Relaxed structures from a DFT study of Ir(CH2CHCHCH) adsorbed on Ir(100)

They can include metastable forms and reference structures, such as a clean host or a free molecule. Learned potentials proposed many of the starting structures, and made any amorphous part.

A slab (C4H5Ir81), relaxed in rev-vdW-DF2 with the first 48 atoms held:
90
Lattice="10.9144 0 0 0 10.9144 0 0 0 25" pbc="T T F"
Ir 0 0 6
Ir 2.729 0 6
Ir 5.457 0 6
Ir 8.186 0 6
Ir 0 2.729 6
Ir 2.729 2.729 6
Ir 5.457 2.729 6
Ir 8.186 2.729 6
Ir 0 5.457 6
Ir 2.729 5.457 6
Ir 5.457 5.457 6
Ir 8.186 5.457 6
Ir 0 8.186 6
Ir 2.729 8.186 6
Ir 5.457 8.186 6
Ir 8.186 8.186 6
Ir 1.364 1.364 7.929
Ir 4.093 1.364 7.929
Ir 6.822 1.364 7.929
Ir 9.55 1.364 7.929
Ir 1.364 4.093 7.929
Ir 4.093 4.093 7.929
Ir 6.822 4.093 7.929
Ir 9.55 4.093 7.929
Ir 1.364 6.822 7.929
Ir 4.093 6.822 7.929
Ir 6.822 6.822 7.929
Ir 9.55 6.822 7.929
Ir 1.364 9.55 7.929
Ir 4.093 9.55 7.929
Ir 6.822 9.55 7.929
Ir 9.55 9.55 7.929
Ir 0 0 9.859
Ir 2.729 0 9.859
Ir 5.457 0 9.859
Ir 8.186 0 9.859
Ir 0 2.729 9.859
Ir 2.729 2.729 9.859
Ir 5.457 2.729 9.859
Ir 8.186 2.729 9.859
Ir 0 5.457 9.859
Ir 2.729 5.457 9.859
Ir 5.457 5.457 9.859
Ir 8.186 5.457 9.859
Ir 0 8.186 9.859
Ir 2.729 8.186 9.859
Ir 5.457 8.186 9.859
Ir 8.186 8.186 9.859
Ir 1.354 1.349 11.798
Ir 4.101 1.375 11.823
Ir 6.82 1.374 11.827
Ir 9.549 1.358 11.798
Ir 1.354 4.094 11.817
Ir 4.097 4.101 11.825
Ir 6.819 4.092 11.843
Ir 9.544 4.084 11.818
Ir 1.366 6.82 11.816
Ir 4.093 6.815 11.829
Ir 6.823 6.823 11.823
Ir 9.552 6.824 11.809
Ir 1.36 9.546 11.802
Ir 9.551 9.546 11.803
Ir 4.09 9.557 11.804
Ir 6.824 9.558 11.812
Ir 5.449 0.006 13.64
Ir 2.704 2.711 13.646
Ir 10.907 2.711 13.631
Ir 10.906 5.459 13.634
Ir 0.006 8.189 13.633
Ir 2.718 8.2 13.637
Ir 5.45 8.228 13.627
Ir 8.193 8.193 13.632
Ir 0.001 10.908 13.629
Ir 2.716 10.894 13.627
Ir 8.193 10.906 13.632
Ir 8.214 2.649 13.707
Ir 2.733 5.431 13.693
Ir 8.251 5.496 13.704
Ir 5.407 5.585 13.799
Ir 5.389 2.713 13.856
C 3.842 3.17 15.269
Ir 6.902 4.2 15.305
C 3.53 4.608 15.569
C 4.69 5.483 15.915
H 3.79 2.455 16.106
H 4.441 6.536 16.109
H 2.674 4.715 16.262
C 5.736 4.922 16.825
H 5.412 4.055 17.426
H 6.257 5.674 17.436

A slab (C4H5Ir81), relaxed in rev-vdW-DF2 with the first 48 atoms held:
90
Lattice="10.9144 0 0 0 10.9144 0 0 0 25" pbc="T T F"
Ir 0 0 6
Ir 2.729 0 6
Ir 5.457 0 6
Ir 8.186 0 6
Ir 0 2.729 6
Ir 2.729 2.729 6
Ir 5.457 2.729 6
Ir 8.186 2.729 6
Ir 0 5.457 6
Ir 2.729 5.457 6
Ir 5.457 5.457 6
Ir 8.186 5.457 6
Ir 0 8.186 6
Ir 2.729 8.186 6
Ir 5.457 8.186 6
Ir 8.186 8.186 6
Ir 1.364 1.364 7.929
Ir 4.093 1.364 7.929
Ir 6.822 1.364 7.929
Ir 9.55 1.364 7.929
Ir 1.364 4.093 7.929
Ir 4.093 4.093 7.929
Ir 6.822 4.093 7.929
Ir 9.55 4.093 7.929
Ir 1.364 6.822 7.929
Ir 4.093 6.822 7.929
Ir 6.822 6.822 7.929
Ir 9.55 6.822 7.929
Ir 1.364 9.55 7.929
Ir 4.093 9.55 7.929
Ir 6.822 9.55 7.929
Ir 9.55 9.55 7.929
Ir 0 0 9.859
Ir 2.729 0 9.859
Ir 5.457 0 9.859
Ir 8.186 0 9.859
Ir 0 2.729 9.859
Ir 2.729 2.729 9.859
Ir 5.457 2.729 9.859
Ir 8.186 2.729 9.859
Ir 0 5.457 9.859
Ir 2.729 5.457 9.859
Ir 5.457 5.457 9.859
Ir 8.186 5.457 9.859
Ir 0 8.186 9.859
Ir 2.729 8.186 9.859
Ir 5.457 8.186 9.859
Ir 8.186 8.186 9.859
Ir 1.369 1.37 11.803
Ir 4.107 1.366 11.806
Ir 6.824 1.359 11.82
Ir 9.556 1.368 11.823
Ir 1.357 4.089 11.824
Ir 4.087 4.09 11.824
Ir 6.824 4.094 11.813
Ir 9.551 4.093 11.817
Ir 1.366 6.826 11.832
Ir 4.098 6.827 11.829
Ir 6.83 6.815 11.806
Ir 9.558 6.819 11.82
Ir 1.355 9.547 11.811
Ir 4.098 9.542 11.81
Ir 6.816 9.547 11.83
Ir 9.538 9.541 11.814
Ir 2.696 0.041 13.648
Ir 5.485 2.732 13.631
Ir 8.19 2.731 13.64
Ir 10.907 5.441 13.647
Ir 2.729 5.471 13.637
Ir 5.471 5.463 13.64
Ir 8.19 5.452 13.637
Ir 8.18 8.177 13.637
Ir 10.911 8.189 13.64
Ir 8.185 10.913 13.642
Ir 5.475 0.005 13.685
Ir 10.91 0.011 13.692
Ir 0.021 2.693 13.748
Ir 2.779 2.802 13.694
Ir 2.72 8.176 13.692
Ir 5.464 8.196 13.721
C 0.646 1.286 15.211
C 2.136 1.228 15.329
Ir 3.923 9.566 15.407
H 2.584 2.348 15.458
H 0.056 1.247 16.14
C 2.957 0.453 16.324
H 3.797 1.017 16.747
H 1.591 9.72 16.767
C 2.579 10.149 16.966
H 2.985 9.939 17.96

A slab (C4H5Ir81), relaxed in rev-vdW-DF2 with the first 48 atoms held:
90
Lattice="10.9144 0 0 0 10.9144 0 0 0 25" pbc="T T F"
Ir 0 0 6
Ir 2.729 0 6
Ir 5.457 0 6
Ir 8.186 0 6
Ir 0 2.729 6
Ir 2.729 2.729 6
Ir 5.457 2.729 6
Ir 8.186 2.729 6
Ir 0 5.457 6
Ir 2.729 5.457 6
Ir 5.457 5.457 6
Ir 8.186 5.457 6
Ir 0 8.186 6
Ir 2.729 8.186 6
Ir 5.457 8.186 6
Ir 8.186 8.186 6
Ir 1.364 1.364 7.929
Ir 4.093 1.364 7.929
Ir 6.822 1.364 7.929
Ir 9.55 1.364 7.929
Ir 1.364 4.093 7.929
Ir 4.093 4.093 7.929
Ir 6.822 4.093 7.929
Ir 9.55 4.093 7.929
Ir 1.364 6.822 7.929
Ir 4.093 6.822 7.929
Ir 6.822 6.822 7.929
Ir 9.55 6.822 7.929
Ir 1.364 9.55 7.929
Ir 4.093 9.55 7.929
Ir 6.822 9.55 7.929
Ir 9.55 9.55 7.929
Ir 0 0 9.859
Ir 2.729 0 9.859
Ir 5.457 0 9.859
Ir 8.186 0 9.859
Ir 0 2.729 9.859
Ir 2.729 2.729 9.859
Ir 5.457 2.729 9.859
Ir 8.186 2.729 9.859
Ir 0 5.457 9.859
Ir 2.729 5.457 9.859
Ir 5.457 5.457 9.859
Ir 8.186 5.457 9.859
Ir 0 8.186 9.859
Ir 2.729 8.186 9.859
Ir 5.457 8.186 9.859
Ir 8.186 8.186 9.859
Ir 1.357 1.371 11.799
Ir 4.087 1.369 11.819
Ir 6.817 1.369 11.832
Ir 9.544 1.357 11.813
Ir 1.365 4.1 11.802
Ir 4.101 4.089 11.831
Ir 6.82 4.093 11.834
Ir 9.547 4.092 11.809
Ir 1.373 6.819 11.813
Ir 4.111 6.828 11.845
Ir 6.823 6.822 11.838
Ir 9.563 6.804 11.802
Ir 1.355 9.539 11.807
Ir 4.093 9.547 11.827
Ir 6.818 9.549 11.811
Ir 9.547 9.536 11.818
Ir 0.007 0.002 13.628
Ir 2.679 0.002 13.62
Ir 0 2.732 13.631
Ir 2.695 2.742 13.629
Ir 8.207 2.729 13.634
Ir 0.007 5.45 13.635
Ir 2.725 5.454 13.64
Ir 8.2 5.457 13.64
Ir 2.719 8.184 13.64
Ir 10.911 8.175 13.634
Ir 5.358 0.035 13.717
Ir 8.235 0.007 13.664
Ir 5.461 5.442 13.659
Ir 5.454 8.199 13.707
Ir 8.19 8.179 13.708
Ir 5.46 2.713 13.753
C 5.232 1.375 15.334
Ir 6.9 9.576 15.405
H 4.235 1.413 15.802
C 6.248 0.75 16.195
H 7.244 1.205 16.257
C 5.905 10.592 17.071
H 4.854 10.316 17.2
C 6.959 9.716 17.511
H 7.946 10.131 17.752
H 6.692 8.817 18.07

A slab (C4H5Ir81), relaxed in rev-vdW-DF2 with the first 48 atoms held:
90
Lattice="10.9144 0 0 0 10.9144 0 0 0 25" pbc="T T F"
Ir 0 0 6
Ir 2.729 0 6
Ir 5.457 0 6
Ir 8.186 0 6
Ir 0 2.729 6
Ir 2.729 2.729 6
Ir 5.457 2.729 6
Ir 8.186 2.729 6
Ir 0 5.457 6
Ir 2.729 5.457 6
Ir 5.457 5.457 6
Ir 8.186 5.457 6
Ir 0 8.186 6
Ir 2.729 8.186 6
Ir 5.457 8.186 6
Ir 8.186 8.186 6
Ir 1.364 1.364 7.929
Ir 4.093 1.364 7.929
Ir 6.822 1.364 7.929
Ir 9.55 1.364 7.929
Ir 1.364 4.093 7.929
Ir 4.093 4.093 7.929
Ir 6.822 4.093 7.929
Ir 9.55 4.093 7.929
Ir 1.364 6.822 7.929
Ir 4.093 6.822 7.929
Ir 6.822 6.822 7.929
Ir 9.55 6.822 7.929
Ir 1.364 9.55 7.929
Ir 4.093 9.55 7.929
Ir 6.822 9.55 7.929
Ir 9.55 9.55 7.929
Ir 0 0 9.859
Ir 2.729 0 9.859
Ir 5.457 0 9.859
Ir 8.186 0 9.859
Ir 0 2.729 9.859
Ir 2.729 2.729 9.859
Ir 5.457 2.729 9.859
Ir 8.186 2.729 9.859
Ir 0 5.457 9.859
Ir 2.729 5.457 9.859
Ir 5.457 5.457 9.859
Ir 8.186 5.457 9.859
Ir 0 8.186 9.859
Ir 2.729 8.186 9.859
Ir 5.457 8.186 9.859
Ir 8.186 8.186 9.859
Ir 1.363 1.363 11.802
Ir 4.099 1.367 11.838
Ir 6.822 1.363 11.848
Ir 9.543 1.372 11.817
Ir 1.362 4.099 11.809
Ir 4.098 4.093 11.821
Ir 6.818 4.084 11.828
Ir 9.549 4.105 11.81
Ir 1.367 6.824 11.808
Ir 4.104 6.816 11.827
Ir 6.817 6.822 11.832
Ir 9.559 6.833 11.796
Ir 1.367 9.546 11.802
Ir 4.092 9.554 11.817
Ir 6.817 9.555 11.828
Ir 9.552 9.552 11.8
Ir 2.681 2.736 13.622
Ir 10.912 2.729 13.627
Ir 0.003 5.468 13.632
Ir 2.719 5.466 13.635
Ir 0.005 8.193 13.63
Ir 2.723 8.183 13.635
Ir 5.455 8.191 13.647
Ir 8.201 8.186 13.63
Ir 0.006 10.912 13.63
Ir 2.699 10.9 13.633
Ir 8.221 10.902 13.626
Ir 8.229 2.736 13.706
Ir 5.44 5.466 13.688
Ir 8.209 5.503 13.702
Ir 5.435 10.859 13.744
Ir 5.394 2.718 13.798
C 5.628 1.144 15.346
Ir 6.951 4.089 15.404
H 6.612 1.081 15.831
C 4.764 2.186 15.828
H 3.675 2.025 15.857
C 5.286 3.321 16.628
H 4.545 4.101 16.832
C 6.524 3.364 17.344
H 7.11 2.454 17.514
H 6.636 4.123 18.124

A slab (C4H5Ir81), relaxed in rev-vdW-DF2 with the first 48 atoms held:
90
Lattice="10.9144 0 0 0 10.9144 0 0 0 25" pbc="T T F"
Ir 0 0 6
Ir 2.729 0 6
Ir 5.457 0 6
Ir 8.186 0 6
Ir 0 2.729 6
Ir 2.729 2.729 6
Ir 5.457 2.729 6
Ir 8.186 2.729 6
Ir 0 5.457 6
Ir 2.729 5.457 6
Ir 5.457 5.457 6
Ir 8.186 5.457 6
Ir 0 8.186 6
Ir 2.729 8.186 6
Ir 5.457 8.186 6
Ir 8.186 8.186 6
Ir 1.364 1.364 7.929
Ir 4.093 1.364 7.929
Ir 6.822 1.364 7.929
Ir 9.55 1.364 7.929
Ir 1.364 4.093 7.929
Ir 4.093 4.093 7.929
Ir 6.822 4.093 7.929
Ir 9.55 4.093 7.929
Ir 1.364 6.822 7.929
Ir 4.093 6.822 7.929
Ir 6.822 6.822 7.929
Ir 9.55 6.822 7.929
Ir 1.364 9.55 7.929
Ir 4.093 9.55 7.929
Ir 6.822 9.55 7.929
Ir 9.55 9.55 7.929
Ir 0 0 9.859
Ir 2.729 0 9.859
Ir 5.457 0 9.859
Ir 8.186 0 9.859
Ir 0 2.729 9.859
Ir 2.729 2.729 9.859
Ir 5.457 2.729 9.859
Ir 8.186 2.729 9.859
Ir 0 5.457 9.859
Ir 2.729 5.457 9.859
Ir 5.457 5.457 9.859
Ir 8.186 5.457 9.859
Ir 0 8.186 9.859
Ir 2.729 8.186 9.859
Ir 5.457 8.186 9.859
Ir 8.186 8.186 9.859
Ir 1.37 1.366 11.803
Ir 4.089 1.352 11.806
Ir 6.824 1.359 11.807
Ir 9.57 1.375 11.78
Ir 1.354 4.093 11.811
Ir 4.092 4.089 11.813
Ir 6.824 4.086 11.837
Ir 9.539 4.112 11.822
Ir 1.356 6.814 11.803
Ir 4.102 6.816 11.827
Ir 6.817 6.819 11.841
Ir 9.535 6.826 11.827
Ir 4.101 9.54 11.834
Ir 1.367 9.553 11.809
Ir 6.817 9.551 11.824
Ir 9.556 9.553 11.807
Ir 0.009 0.014 13.626
Ir 2.731 -0.001 13.633
Ir 0.004 2.731 13.631
Ir 2.72 2.724 13.634
Ir 5.443 2.676 13.627
Ir 8.212 2.706 13.62
Ir 2.694 5.444 13.632
Ir 10.904 5.458 13.642
Ir 0.007 8.19 13.629
Ir 2.696 8.175 13.63
Ir 5.448 0.026 13.71
Ir 8.257 0.066 13.693
Ir 5.37 5.388 13.735
Ir 8.202 5.478 13.746
Ir 8.233 8.218 13.687
Ir 5.367 8.078 13.825
C 6.913 5.25 15.307
Ir 6.83 9.534 15.288
H 7.069 4.276 15.793
C 5.746 5.923 15.807
C 5.409 7.371 15.92
H 4.345 7.491 16.172
H 5.153 5.309 16.504
C 6.281 8.246 16.778
H 7.182 7.751 17.172
H 5.73 8.789 17.562

A slab (C4H5Ir81), relaxed in rev-vdW-DF2 with the first 48 atoms held:
90
Lattice="10.9144 0 0 0 10.9144 0 0 0 25" pbc="T T F"
Ir 0 0 6
Ir 2.729 0 6
Ir 5.457 0 6
Ir 8.186 0 6
Ir 0 2.729 6
Ir 2.729 2.729 6
Ir 5.457 2.729 6
Ir 8.186 2.729 6
Ir 0 5.457 6
Ir 2.729 5.457 6
Ir 5.457 5.457 6
Ir 8.186 5.457 6
Ir 0 8.186 6
Ir 2.729 8.186 6
Ir 5.457 8.186 6
Ir 8.186 8.186 6
Ir 1.364 1.364 7.929
Ir 4.093 1.364 7.929
Ir 6.822 1.364 7.929
Ir 9.55 1.364 7.929
Ir 1.364 4.093 7.929
Ir 4.093 4.093 7.929
Ir 6.822 4.093 7.929
Ir 9.55 4.093 7.929
Ir 1.364 6.822 7.929
Ir 4.093 6.822 7.929
Ir 6.822 6.822 7.929
Ir 9.55 6.822 7.929
Ir 1.364 9.55 7.929
Ir 4.093 9.55 7.929
Ir 6.822 9.55 7.929
Ir 9.55 9.55 7.929
Ir 0 0 9.859
Ir 2.729 0 9.859
Ir 5.457 0 9.859
Ir 8.186 0 9.859
Ir 0 2.729 9.859
Ir 2.729 2.729 9.859
Ir 5.457 2.729 9.859
Ir 8.186 2.729 9.859
Ir 0 5.457 9.859
Ir 2.729 5.457 9.859
Ir 5.457 5.457 9.859
Ir 8.186 5.457 9.859
Ir 0 8.186 9.859
Ir 2.729 8.186 9.859
Ir 5.457 8.186 9.859
Ir 8.186 8.186 9.859
Ir 1.368 1.353 11.826
Ir 4.104 1.373 11.804
Ir 6.83 1.37 11.821
Ir 9.552 1.356 11.828
Ir 1.371 4.082 11.806
Ir 4.103 4.095 11.81
Ir 6.826 4.098 11.823
Ir 9.539 4.09 11.81
Ir 1.368 6.825 11.816
Ir 4.09 6.829 11.827
Ir 6.821 6.816 11.817
Ir 9.559 6.815 11.81
Ir 1.361 9.549 11.82
Ir 9.549 9.548 11.823
Ir 4.083 9.557 11.825
Ir 6.805 9.564 11.811
Ir 5.457 0.01 13.639
Ir 8.184 0 13.638
Ir 0 2.719 13.631
Ir 2.741 2.726 13.634
Ir 5.463 2.736 13.637
Ir 8.185 2.746 13.647
Ir 0.035 5.39 13.613
Ir 2.744 5.452 13.629
Ir 5.462 5.457 13.643
Ir 5.45 8.19 13.635
Ir 2.736 0.018 13.709
Ir 10.908 0.02 13.697
Ir 10.865 8.075 13.73
Ir 2.737 8.187 13.707
Ir 8.164 8.183 13.662
Ir 8.226 5.503 13.761
C 8.664 6.951 15.248
Ir 1.336 9.473 15.384
C 10.09 7.261 15.593
H 10.697 6.393 15.922
H 7.942 6.949 16.082
C 10.427 8.49 16.355
H 9.634 9.246 16.395
C 0.654 8.639 17.203
H 1.27 7.762 17.435
H 0.614 9.392 17.998
